Calculated properties

Lu2Ni12As7 in P-6, r2SCAN structure / r2SCAN / mean Fermi velocity 2.14 ×10⁵ m/s
CaCo2Si2 in I4/mmm, DFT-r2SCAN optimised crystal structure / LAK / mean Fermi velocity 5.83 ×10⁵ m/s
Ti5CuSb3 in P63/mcm, r2SCAN structure / LAK / mean Fermi velocity 3.25 ×10⁵ m/s
CsHg in P-1, r2SCAN structure, axes a < b < c / HSE06 / mean Fermi velocity 3.88 ×10⁵ m/s
Ca3Cu2Al7 in R-3m, DFT-r2SCAN optimised crystal structure / PBEsol / mean Fermi velocity 6.79 ×10⁵ m/s
LuAgSn in P-62m, DFT-r2SCAN optimised crystal structure / PBEsol / mean Fermi velocity 4.80 ×10⁵ m/s
Pt2Ga in Pmma, r2SCAN structure, axes b < c < a / LAK / mean Fermi velocity 4.12 ×10⁵ m/s
SrPd2Si2 in I4/mmm, DFT-r2SCAN optimised crystal structure / r2SCAN + spin-orbit coupling / mean Fermi velocity 6.49 ×10⁵ m/s
BaPtSn3 in I4mm, DFT-r2SCAN optimised crystal structure / LAK / mean Fermi velocity 7.93 ×10⁵ m/s
BaPd2P2 in P4/mmm, DFT-r2SCAN optimised crystal structure / r2SCAN + spin-orbit coupling / mean Fermi velocity 8.96 ×10⁵ m/s
tetragonal Mo2B in I4/mcm, r2SCAN structure / r2SCAN + spin-orbit coupling (remark: the lattice has imaginary phonons at 295 K in one or more functionals) / mean Fermi velocity 5.18 ×10⁵ m/s
CaNi2P2 in I4/mmm, DFT-r2SCAN optimised crystal structure / PBEsol / mean Fermi velocity 5.35 ×10⁵ m/s